Q: What does r2SCAN give for a Ga atom (bonded to 4 O; 2.81 Å from the defect) at interstitial H (charge +1; as a hydroxyl; nearest metals Zn at 2.3 Å, Zn at 2.4 Å, Ga at 2.5 Å, Ga at 2.8 Å and In at 3.2 Å) in a-InGaZnO4 (cooling rate 270 K/ps) (remark: such values missed their lab check; a learned potential made the glass; the sign means little, as η is near 1)?
A: The C_Q(⁷¹Ga) is -12.0 MHz and the EFG asymmetry parameter η is 0.94.

Task: estimate the r2SCAN result for a Ga atom (bonded to 4 O and 1 H; to 4 O without the defect; 1.87 Å from the defect) at an O vacancy holding two H (charge 0; as two H on metals; the missing O was bonded to 3 Ga; nearest metals Ga at 1.6 Å, Ga at 1.8 Å, Ga at 2.7 Å, Ga at 2.8 Å and Ga at 3.4 Å) in amorphous-phase Ga2O3 (remark: such values missed their lab check; a learned potential made the glass).
Answer: C_Q(⁷¹Ga) 25.0 MHz and EFG asymmetry parameter η 0.49